First-principles data

Calculations on the reaction Si-N + HBr → Si-Br + H-N of one molecule with one Si-N bond in hydrogenated amorphous silicon carbonitride (SiCN:H) with 39% H (modelled as Si36N22C28H54) (at one 1.77 Å bond picked as typical, with the attacked Si bonded to 3 N and 1 C, and the leaving N to 3 Si at angles of 118° and 122° to the bond) with rev-vdW-DF2 on r²SCAN+rVV10 geometries (remark: barely checked against measurements; the glass is a bond-switching model; probably about 0.2 eV too low, to judge by coupled cluster on molecules; the highest of 2 saddles) yield an energy of the transition state with respect to the separated reactants (free molecule and glass) of 0.10 eV.
Calculations on the reaction O-H* + MoCl5 → O-MoCl4* + HCl at a full inhibitor layer of ethanol (bound by EtOH + OH* → C2H5O* + H2O; 3.4 per nm²) on a-SiO2 with an OH site density of 4.1 sites/nm² (1.45 nm² cell) with HSE06-D3(BJ)//r²SCAN+rVV10 (remark: not checked against measurements; one patch of a glass that a learned potential made; the slab has a lower form) yield an apparent activation energy relative to the separated reactants of 1.21 eV, a surface reaction barrier starting from the adsorbed state of 2.03 eV and a ΔETS, inhibited minus uninhibited surface, each at its best site of 1.72 eV.
Calculations on the reaction N-H* + Hf(MeCp)2Me(OMe) → N-Hf(MeCp)2Me* + MeOH (Hf(MeCp)2Me(OMe) = methoxo(methyl)bis(methylcyclopentadienyl)hafnium) at a full inhibitor layer of acetic acid (bound by AcOH + NH2* → C2H3O2* + NH3; 4.3 per nm²), less one molecule per cell, on amorphous Si3N4 with 4.3 NH2 and 4.3 NH per nm² (1.16 nm² cell) with r²SCAN+rVV10 (remark: not checked against measurements; a spectator ligand has slipped on or left its metal; its edge-sharing tetrahedra may be unusually reactive; one patch of a glass that a learned potential made; the slab has a lower form) yield an apparent activation energy relative to the separated reactants of 1.39 eV, a surface reaction barrier starting from the adsorbed state of 2.46 eV, a ΔETS, inhibited minus uninhibited surface, each at its best site of 1.48 eV, a reaction energy from the separated reactants to the adsorbed products of 1.06 eV and a reaction energy from the separated reactants to the separated products of 1.54 eV.
Calculations on the reaction Al-O + HF → Al-F + H-O of one molecule with one Al-O bond in amorphous-phase Al2O3 (lowest found in a search over such bonds) with PBE0-D3(BJ) on r²SCAN+rVV10 geometries (remark: barely checked against measurements; a learned potential made the glass; probably about 0.2 eV too low, to judge by coupled cluster on molecules; the search is unsure in glasses with a metal; the molecule may have easier ways to react) yield an energy of the transition state with respect to the separated reactants (free molecule and glass) of -0.42 eV.
Calculations on the reaction HfCl4 → HfCl4* (between the inhibitors) at a full inhibitor layer of butanal (bound by butanal → C4H7O* + ½ H2; 3.8 per nm²) on bare (0001) face of ruthenium (1.57 nm² cell) with rev-vdW-DF2//r²SCAN+rVV10 (remark: not checked against measurements; the inhibitors move aside, over an unknown barrier; the top may be a constrained point on the way into the layer) yield an apparent activation energy relative to the separated reactants of -0.26 eV and a surface reaction barrier starting from the adsorbed state of 0.16 eV.
Calculations on the reaction O-[C4H12NSi]* + MoO2Cl2 → O-MoOCl2(O[C4H12NSi])* at a full inhibitor layer of bis(dimethylamino)dimethylsilane (bound by SiMe2(NMe2)2 + H* → SiC4H12N* + C2H7N; 3.1 per nm²) on a-Ta2O5 with an OH site density of 4.7 sites/nm² (1.27 nm² cell) with r²SCAN+rVV10 (remark: not checked against measurements; one patch of a glass that a learned potential made; the slab has a lower form) yield an apparent activation energy relative to the separated reactants of 1.25 eV, a surface reaction barrier starting from the adsorbed state of 2.17 eV and a reaction energy from the separated reactants to the adsorbed products of -0.17 eV.
Calculations on the reaction O-H* + HfCl4 → O-HfCl3* + HCl at a full inhibitor layer of iodoethane (bound by EtI → C2H5* + I*; 1.7 per nm²) on a-HfO2 with an OH site density of 6.7 sites/nm² (1.19 nm² cell) with ωB97M-V//r²SCAN+rVV10 (remark: not checked against measurements; one patch of a glass that a learned potential made) yield an apparent activation energy relative to the separated reactants of -0.60 eV, a surface reaction barrier starting from the adsorbed state of 1.31 eV, a ΔETS, inhibited minus uninhibited surface, each at its best site of 1.00 eV, a reaction energy from the separated reactants to the adsorbed products of -0.85 eV and a reaction energy from the separated reactants to the separated products of -0.65 eV.
Calculations on the reaction Mo(NMe2)4 → Mo(NMe2)3* + NMe2* (Mo(NMe2)4 = tetrakis(dimethylamido)molybdenum) at a full inhibitor layer of bis(dimethylamino)dimethylsilane (bound by SiMe2(NMe2)2 → SiC4H12N* + C2H6N*; 1.3 per nm²) on bare (110) face of tungsten (1.48 nm² cell) with rev-vdW-DF2//r²SCAN+rVV10 (remark: not checked against measurements; the inhibitors move aside, over an unknown barrier) yield an apparent activation energy relative to the separated reactants of 1.94 eV, a surface reaction barrier starting from the adsorbed state of 2.51 eV and a ΔETS, inhibited minus uninhibited surface, each at its best site of 6.18 eV.